Computed values

compound	space group	system	method	remark	result
(101) surface of α-cristobalite SiO2 with a single-silanol density of 4.9 nm⁻²	-	O atom (in CH3O3Zn; bonded to O and Zn; accepting an H bond from O) of the adsorbed product of the step O-ZnMe* + O3 → O-Zn(OOOMe)* (earlier: ZnMe2 binds at O-H and loses Me as CH4), at a coverage of 0.61/nm²	r2SCAN on r2SCAN+rVV10 geometries	the product may have lower forms; less sure, as electrons probably drifted into a level that the hole pulls down	Bader charge of O with the core hole (hole charge included) -0.30 e; increase in the adsorbate's Bader electron population with the core hole (an overestimate of the charge transfer) 0.18
sapphire (alumina)	-	complex formed by a Zn substitutional on Al and a F substitutional on O, charge state -2	DFT-r2SCAN	-	net atomic charge from Bader analysis for one O atom 3.6 Å from the center of the defect -1.65 e
monoclinic HfO2	P21/c	Al on Hf's site next to S on O's site, charge -1, on the O site with 4 Hf at 2.14 to 2.25 Å	DFT-r2SCAN	-	net atomic charge from Bader analysis for one O atom 3.8 Å from the center of the defect -1.36 e; net atomic charge from Bader analysis for one O atom 4.0 Å from the center of the defect -1.36 e; net atomic charge from Bader analysis for one Hf atom 4.1 Å from the center of the defect 2.63 e; net atomic charge from Bader analysis for one O atom 5.2 Å from the center of the defect -1.29 e